Computed values

crystal, symmetry, functional, colour CIELAB (L*), colour CIELAB (a*), colour CIELAB (b*), colour CIELAB (C*)
Pd9Cu2Zn, P4/mmm, DFT-r2SCAN, 85, 1, 2, 3
Sc6ZnGa5 intermetallic, "Cmmm, No. 65", DFT-r2SCAN, 80, 0.00, 3, 3
SrRhCu2 intermetallic, "R-3m, No. 166", DFT-r2SCAN, 77, 1, -2, 2
Au2InGaSe4 (gold indium gallium selenide), "I-4, No. 82", r²SCAN+rVV10, 62, 6, 5, 7
Ta5Ge3 (tantalum germanide), "I4/mcm, No. 140", DFT-r2SCAN, 76, -1, 4, 4
Sr3Si5, Fdd2, DFT-r2SCAN, 70, -2, 2, 3
Y5PdZn4 intermetallic, "P4/mmm, No. 123", DFT-r2SCAN, 74, 0.00, 2, 2
Sr2PdSi, Amm2, DFT-r2SCAN, 73, 4, 4, 5
BaRh3BAs, Cmcm, DFT-r2SCAN, 76, 0.00, 5, 5
ScZr4Ni5Sn5, R3m, DFT-r2SCAN, 73, 4, -3, 5
LaZn2In2, I4/mmm, DFT-r2SCAN, 80, 1, -1, 2
NaCeAu2P2 (sodium cerium gold phosphide), "P-3m1, No. 164", DFT-r2SCAN, 72, -1, 2, 2
Nb6VRh intermetallic, "Pm-3, No. 200", DFT-r2SCAN, 86, -1, 3, 3
Nb4Ir5Al, P4/mmm, DFT-r2SCAN, 79, -3, -2, 4
Tm2Te5, Cmcm, r²SCAN+rVV10, 68, 20, 11, 23
Ca2ZrPt7P3 (calcium zirconium platinum phosphide), "I-4m2, No. 119", DFT-r2SCAN, 76, 2, 4, 5
YPt3Sb (yttrium platinum antimonide), "I4mm, No. 107", DFT-r2SCAN, 77, -1, 0.00, 1
Y3Pd2Zn7 intermetallic, "R-3m, No. 166", DFT-r2SCAN, 81, 4, 20, 20
CaLa2ZnN, P4/mmm, r²SCAN+rVV10, 74, -3, 0.00, 3
Y3Ag4Sn2Si2 (yttrium silver tin silicide), "Immm, No. 71", DFT-r2SCAN, 76, 0.00, 0.00, 0.00
ZrSc3Ge2C2, "P3m1, No. 156", DFT-r2SCAN, 79, -2, 7, 7
Ti2RhPt intermetallic, "P4/mmm, No. 123", DFT-r2SCAN, 78, 2, 4, 4
ZrNiGa intermetallic, "P-62m, No. 189", DFT-r2SCAN, 80, 0.00, 2, 2
VW3Mo8 intermetallic, "Immm, No. 71", DFT-r2SCAN, 80, 2, -1, 2